We ran LAK ΔSCF on r²SCAN geometries on a Zn atom (neighbours O at 1.95, 1.98 and 1.99 Å; H at 1.61 Å; nearest metal Zn at 2.82 Å; 1.61 Å from the defect) at interstitial H (charge -1; as H on metal; nearest metals Zn at 1.6 Å, Zn at 1.7 Å, Zn at 2.4 Å, Zn at 2.5 Å and In at 3.1 Å) in amorphous In-Zn oxide (In:Zn = 1:5) (remark: not checked against measurements; a learned potential made the glass; usually not the lowest form at this charge; without the cell's charged background, about 0.2 eV higher per unit of positive charge) and found that its core-level Zn 2p binding-energy shift (relative to its element's mean in the defect-free film) is -0.11 eV.

When a Zn atom (neighbours O at 1.90 and 1.96 Å; H at 1.55 Å; nearest metal Zn at 2.98 Å; 1.55 Å from the defect) at an O vacancy holding two H (charge 0; as two H on metals; the missing O was bonded to 3 In and 1 Ga; nearest metals Ga at 1.9 Å, In at 2.3 Å, In at 2.4 Å, In at 2.8 Å and Zn at 3.3 Å) in amorphous InGaZnO4 of low density (5.53 g/cm³) is calculated with HSE06 ΔSCF on r²SCAN geometries (remark: not checked against measurements; a learned potential made the glass; includes a lasting rearrangement of the glass), the core-level Zn 2p binding-energy shift (relative to its element's mean in the defect-free film) is 0.46 eV.

When a Zn atom (neighbours O at 1.95, 1.97, 2.00 and 2.04 Å; nearest metal Ga at 3.04 Å; 2.01 Å from the defect) at an O vacancy (charge +2; the missing O was bonded to 2 Ga and 1 Zn; nearest metals Ga at 1.6 Å, Ga at 2.0 Å, Zn at 2.0 Å, Zn at 3.0 Å and Zn at 3.4 Å) in a-Ga-Zn-O (cation ratio Ga:Zn = 1:1) is calculated with r²SCAN ΔSCF (remark: not checked against measurements; a learned potential made the glass; includes a lasting rearrangement of the glass; without the cell's charged background, about 0.2 eV higher per unit of positive charge), the core-level Zn 2p binding-energy shift (relative to its element's mean in the defect-free film) is -0.03 eV.

When a Zn atom (neighbours O at 1.92, 1.97, 2.02 and 2.03 Å; nearest metal In at 2.91 Å; 1.92 Å from the defect) at an O vacancy (charge +2; the missing O was bonded to 2 In and 1 Zn; nearest metals Zn at 1.9 Å, In at 1.9 Å, In at 2.3 Å, In at 3.1 Å and In at 3.2 Å) in amorphous phase of In-Ga-Zn-O with 4:1:1 cation stoichiometry is calculated with LAK ΔSCF on r²SCAN geometries (remark: not checked against measurements; a learned potential made the glass; without the cell's charged background, about 0.2 eV higher per unit of positive charge), the core-level Zn 2p binding-energy shift (relative to its element's mean in the defect-free film) is 0.10 eV.

When the Al_{Ga}–Zn_{Ga} center in wurtzite gallium(III) nitride (#186) (charge -1, atom: Zn with 4 N at 2.02 to 2.03 Å, part of the defect) is calculated with HSE06 ΔSCF on r²SCAN geometries (remark: such values missed their lab check, which had only other elements), the core-level Zn 2p binding-energy shift (relative to Zn on Ga's site at charge -1) is 0.04 eV.

When a Zn atom (bonded to 2 O at 1.93 to 1.96 Å, 1 Zn at 2.57 Å and 1 Al at 2.64 Å; 1.7 Å from the defect's centre; 0.7 Å into the amorphous In3GaZn2O8 from the interface) at an O vacancy (charge 0; 0.4 Å into the amorphous Al2O3 from the interface) in a stack of non-crystalline Al2O3 layer over a non-crystalline In3GaZn2O8 underlayer is calculated with HSE06 ΔSCF (remark: atoms' shifts narrowly missed their lab check; one small model of the interface), the core-level Zn 2p binding-energy shift (relative to the same atom without the defect) is 0.01 eV.

We ran HSE06 ΔSCF on r²SCAN geometries on a Zn atom (neighbours O at 1.91, 1.96, 1.98, 2.10 and 2.27 Å; nearest metal Zn at 2.83 Å; 2.67 Å from the defect) at interstitial H (charge +1; as a hydroxyl; nearest metals In at 2.6 Å, In at 2.6 Å, Zn at 2.7 Å, Zn at 2.7 Å and In at 3.0 Å) in amorphous In-Ga-Zn oxide (In:Ga:Zn = 5:1:6) (remark: not checked against measurements; a learned potential made the glass; without the cell's charged background, about 0.2 eV higher per unit of positive charge) and found that its core-level Zn 2p binding-energy shift (relative to its element's mean in the defect-free film) is -0.49 eV.

When a random atom in amorphous phase of In-Ga-Zn-O with 3:1:1 cation stoichiometry (pristine structure) is calculated with LAK ΔSCF on r²SCAN geometries (remark: not checked against measurements; a learned potential made the glass), the core-level Zn 2p binding-energy shift (relative to its element's mean in the defect-free film, lowest of 16 sites) is -0.31 eV, the core-level Zn 2p binding-energy shift (relative to its element's mean in the defect-free film, highest of 16 sites) is 0.83 eV, the scatter (1σ) of the core-level Zn 2p binding-energy shift (over 16 sites) is 0.32 eV, the core-level Zn 2p binding-energy shift (relative to its element's mean in the defect-free film, mean over the 9 sites where it's bonded to 4 O) is 0.01 eV and the core-level Zn 2p binding-energy shift (relative to its element's mean in the defect-free film, mean over the 5 sites where it's bonded to 5 O) is 0.01 eV.

When a Zn atom (with a share of the trapped electrons; neighbours O at 1.93 and 2.00 Å; nearest metal Zn at 2.55 Å; 1.6 Å from the defect) at an O vacancy holding one H (charge -1; as H on metal; the missing O was bonded to 4 Zn; nearest metals Zn at 1.6 Å, Zn at 1.6 Å, Zn at 1.8 Å, Zn at 2.1 Å and Zn at 3.3 Å) in amorphous In-Zn oxide (In:Zn = 1:2) is calculated with r²SCAN ΔSCF (remark: not checked against measurements; a learned potential made the glass; it may ionize in a larger cell; metals trap two of the electrons, and in HSE06 such forms are almost never as stable as charge +1; without the cell's charged background, about 0.2 eV higher per unit of positive charge), the core-level Zn 2p binding-energy shift (relative to its element's mean in the defect-free film) is 0.40 eV.

We ran HSE06 ΔSCF on r²SCAN geometries on a Zn atom (neighbours O at 1.94, 1.95 and 1.99 Å; H at 1.80 Å; nearest metal Zn at 2.92 Å; 1.8 Å from the defect) at an O vacancy holding one H (charge -1; as H on metal; the missing O was bonded to 2 In and 2 Zn; nearest metals Zn at 1.8 Å, In at 1.8 Å, Zn at 2.3 Å, In at 2.3 Å and Zn at 3.3 Å) in a-In-Zn-O (cation ratio In:Zn = 2:1) (remark: not checked against measurements; a learned potential made the glass; the structure isn't a minimum in HSE06; it may ionize in a larger cell; metals trap two of the electrons, and in HSE06 such forms are almost never as stable as charge +1; without the cell's charged background, about 0.2 eV higher per unit of positive charge) and found that its core-level Zn 2p binding-energy shift (relative to its element's mean in the defect-free film) is 0.09 eV.